Simulation summary

H-terminated Si(100)-(2×1) (one H per dimer atom), band of the O-C stretch of CH3 bonded to O (mixed with the skeletal bend at Si bonded to C, two O and Si; 3 modes per cell) at the reacting site after the step Si-H* + Si(nPr)(OMe)3 → Si-Si(nPr)(OMe)2* + MeOH, 1.2 nm² supercell; r2SCAN+rVV10 (remark: not checked against measurements; this method's intensities are noisy on Si and Ge, and weak ones by twofold or more; the product may have lower forms); infrared intensity (per cell, field normal to the surface): 41 km/mol
amorphous SiO2 with a surface OH density of 4.1 nm⁻², band of the antisymmetric deformation of CH3 bonded to Si (6 modes per cell) at the reacting site after the step O-H* + SiMe3(OEt) → O-SiMe3* + EtOH, 1.5 nm² supercell; DFT (PBEsol) (remark: not checked against measurements; one small patch, and a learned potential made the glass; the product may have lower forms; rough, from few k-points); infrared intensity (per cell, summed over both in-plane directions): 17 km/mol